First-principles data

thallous oxide [R$\bar{3}$m] by r2SCAN+rVV10 => ∂E$_g$/∂p -78.2 meV/GPa, theoretical band gap volume deformation potential 2.16 eV, theoretical V(∂E$_g$^dir/∂V) 1.54 eV, bulk modulus −V(∂P/∂V) 27.6 GPa
AgCuO$_2$ (silver copper oxide) [P2/m] by r2SCAN+U => E$_f$ -0.50 eV atom⁻¹